Relaxed structures from a DFT study of an O vacancy holding one H in amorphous In-Al-Zn oxide (In:Al:Zn = 3:1:2)

They can include metastable forms and reference structures, such as a clean host or a free molecule. Learned potentials proposed many of the starting structures, and made any amorphous part.

A periodic cell (Al11HIn33O87Zn22, charge +1), relaxed in HSE06:
154
Lattice="12.4054 0 0 0 12.4054 0 0 0 12.4054" pbc="T T T"
O 2.659 7.25 0.137
Zn 11.091 7.408 0.083
O 8.438 9.468 0.064
O 5.251 9.734 0.178
In 7.75 1.755 0.434
O 1.829 4.433 0.361
In 4.029 5.737 0.386
Zn 1.044 6.123 0.356
O 8.263 4.028 0.5
In 10.317 4.358 0.633
O 11.799 9.216 0.699
O 3.836 0.322 0.802
In 6.741 8.346 0.807
Zn 0.839 2.754 0.911
In 9.973 10.225 1.156
In 5.544 11.558 1.175
Zn 10.559 0.984 1.265
O 11.403 2.712 1.338
O 7.756 6.513 1.489
In 3.313 8.879 1.458
In 3.97 2.395 1.586
O 12.133 6.557 1.635
O 6.159 2.413 1.669
O 4.881 7.445 1.653
O 0.939 11.447 1.879
O 4.222 4.417 2.037
In 6.805 4.483 2.071
O 8.954 1.709 2.286
O 1.946 1.917 2.261
O 10.015 8.35 2.506
O 10.335 11.764 2.527
O 10.001 5.246 2.614
Al 9.069 6.783 2.65
O 4.064 10.532 2.591
In 2.705 12.259 2.63
In 12.29 8.426 2.729
O 6.833 11.802 2.761
O 1.921 8.593 2.919
O 6.7 8.945 2.908
Zn 6.247 1.291 3.337
Zn 11.963 5.516 3.298
Al 5.651 7.565 3.279
O 4.307 1.271 3.381
Zn 12.114 11.568 3.382
O 5.84 5.86 3.52
In 9.715 3.309 3.748
Al 4.28 5.069 3.656
Zn 0.884 2.334 3.83
In 8.872 0.236 3.882
O 11.939 3.709 3.944
O 7.713 3.897 3.859
Al 6.879 10.434 3.88
O 2.717 5.677 4.126
O 8.522 7.186 4.265
O 11.713 9.833 4.355
O 8.542 10.602 4.444
O 0.021 7.027 4.481
Zn 2.141 7.471 4.49
O 0.283 0.539 4.649
O 4.579 8.006 4.58
In 9.723 8.969 4.637
In 3.863 9.998 4.689
O 2.747 11.717 4.708
O 7.197 0.998 4.93
O 9.995 1.606 5.042
Zn 4.087 2.152 5.04
O 4.649 4.01 5.016
O 5.811 10.507 5.26
O 2.142 2.59 5.382
Zn 6.598 4.117 5.42
O 9.94 4.424 5.772
O 2.209 9.037 5.798
Zn 11.908 3.992 5.858
In 1.93 0.537 6.036
In 2.643 4.737 5.981
In 8.766 6.099 5.981
Zn 0.31 9.869 6.024
Zn 11.446 0.786 6.14
Zn 5.268 7.206 6.277
O 10.139 7.786 6.329
O 6.694 5.898 6.388
In 12.064 6.989 6.626
O 0.708 5.213 6.709
O 4.779 1.69 6.802
In 6.831 1.165 6.928
O 3.568 6.481 6.918
O 11.779 2.497 7.085
In 9.564 2.759 7.112
O 7.46 3.294 7.103
Zn 6.522 10.299 7.077
O 11.642 11.372 7.207
H 0.191 8.659 7.264
O 8.436 9.883 7.291
O 8.832 0.828 7.528
O 5.196 8.831 7.595
In 2.992 8.73 7.736
O 2.972 3.782 7.807
O 1.474 0.925 7.929
Zn 1.167 2.874 7.981
Zn 9.097 8.221 8.021
In 9.611 11.412 8.011
O 2.645 10.797 8.093
Al 4.248 2.628 8.186
O 8.748 6.258 8.151
O 6.15 11.955 8.218
In 6.964 5.152 8.417
Zn 4.123 12.001 8.621
O 11.458 6.601 8.72
O 5.314 3.874 8.909
In 3.742 5.68 8.851
O 2.117 7.209 9.033
In 0.733 11.641 8.985
O 9.987 3.373 9.088
O 5.609 6.639 9.127
Al 5.603 8.376 9.308
O 3.856 1.438 9.367
Zn 0.629 5.813 9.509
O 1.106 3.967 9.695
O 11.432 0.581 9.762
In 9.967 5.459 9.81
Zn 11.52 8.32 9.793
O 9.621 8.561 9.871
O 6.842 9.514 9.912
O 8.951 11.617 9.997
O 4.057 8.822 10.082
O 0.374 9.719 10.075
In 11.827 2.572 10.323
Zn 8.563 2.839 10.265
In 6.816 11.818 10.286
O 7.898 4.807 10.354
O 4.632 11.62 10.604
O 6.905 2.041 10.805
O 3.492 4.992 10.776
In 1.915 8.304 10.809
Al 8.192 8.784 10.839
Al 10.158 0.117 10.893
O 1.553 11.97 10.86
In 5.521 3.558 10.964
In 3.109 0.808 11.226
Al 2.245 3.707 11.191
O 11.248 4.327 11.204
O 0.195 7.059 11.154
Al 4.151 10.1 11.264
O 7.236 7.378 11.397
O 1.266 2.182 11.461
O 9.579 1.622 11.623
O 3.798 2.746 11.873
O 9.646 6.248 11.913
Al 7.785 5.734 11.998
O 2.584 9.879 12.124
In 0.545 10.895 12.285
O 10.905 11.75 12.295
O 7.068 12.21 12.326
O 5.985 5.072 12.364
